trigonal Hf3B2N (P-3m1), uniaxial strain ∥ [0001]: -2.4%
functional: HSE
density of states N(E) averaged over approximately E_F ± 0.2 eV: 0.215 states/eV per atom
E(ε) − E(0): 6.834 meV per atom
uniaxial stress (+ tensile, − compressive): -6.803 GPa

rhombohedral TiZrMg2O6 (R3), +3% equibiaxial strain in (11-20)
functional: HSEsol
calculated energy gap: 5.09 eV

monoclinic Pt7Zr2 (C2/m)
functional: EAM (force field)
atomic volume: 17.4 Å³ per atom

tetragonal Al2Ni5Co (I4/mmm)
functional: GGA-PBEsol
E_f: -0.39 eV atom⁻¹